TaNbW2S8 (space group P-6m2) by rVV10 -> density of states within about 0.4 eV of the Fermi level 0.373 states/eV per atom
Mn5NiS8 (space group I-4m2), copper at the manganese position (4-fold site), 1 of 10 replaced by PBEsol -> density of states within about 0.4 eV of the Fermi level 0.511 states/eV per atom, spin polarisation near the Fermi level -32.77 %, net spin moment of the cell 15.58 μB, largest spin moment on one atom 3.099 μB
MnFe2Ni3 (space group P4/mmm), copper at the nickel position (site 3 of 4), 16.7% Cu doping by WC -> density of states within about 0.4 eV of the Fermi level 0.994 states/eV per atom, spin polarisation near the Fermi level -0.41 %, net spin moment of the cell 15.88 μB, largest spin moment on one atom 2.608 μB
CrIr7 (space group Fm-3m), Pt substituting for Ir (next to 12 Ir), 1 in 28 by OFR2 -> density of states within about 0.4 eV of the Fermi level 0.846 states/eV per atom, spin polarisation near the Fermi level 14.37 %, largest spin moment on one atom 2.353 μB
Sc12In3Sn (space group P4/mmm) by LDA (remark: doubtful: the average over energy may be far from the value at the Fermi level itself, and can even change the other way) -> density of states within about 0.4 eV of the Fermi level 1.504 states/eV per atom
YCu3Ga2 (space group Cmmm) by HSE06 -> density of states within about 0.4 eV of the Fermi level 0.300 states/eV per atom
ZrMoS2Te2 (space group P3m1) by SCAN+rVV10 -> density of states within about 0.4 eV of the Fermi level 0.382 states/eV per atom
BaIn4Ga3 (space group P4/mmm), neutral gallium on the indium site, supercell size: 32 atoms by BEEF-vdW -> density of states within about 0.4 eV of the Fermi level 0.351 states/eV per atom
ZrNbTe4 (space group P-3m1) by optB88-vdW -> density of states within about 0.4 eV of the Fermi level 0.503 states/eV per atom
Pt2Se3Te (space group P2/m), arsenic at the tellurium position, 1 of 4 replaced by rev-vdW-DF2 -> density of states within about 0.4 eV of the Fermi level 0.261 states/eV per atom
Ti6Ru7Al16 (space group Fm-3m) by WC -> density of states within about 0.4 eV of the Fermi level 0.765 states/eV per atom
Ta3Nb2W5 (space group P2/m), neutral tungsten on the tantalum site (next to 1 Nb, 3 Ta and 4 W), supercell size: 40 atoms by PBEsol -> density of states within about 0.4 eV of the Fermi level 0.710 states/eV per atom